Q: What does DD-PBE0 on HSE06 geometries give for a cadmium–fluorine defect pair (Cd_Ga–F_N) in alpha-GaN (charge 0, spin 1/2, about C1 symmetry, nucleus: Ga with 4 N at 1.93 to 1.96 Å, 3.12 Å from the atom with the most spin) (remark: this charge is never the stable one; the isotropic part lacks core polarization)?
A: The isotropic ⁶⁹Ga hyperfine coupling a is 84.0 MHz and the axial ⁶⁹Ga hyperfine coupling b (A∥ = a + 2b) is 3.49 MHz.

Q: What does RPBE give for N diffusion along the Σ7 (321)[-111] symmetric tilt grain boundary in bcc Mo (remark: the same calculation in r2SCAN missed its lab check)?
A: The energy of the substitutional N above the most stable state of N there is 1.21 eV and the energy of the interstitial N above the most stable state of N there is 0.00 eV.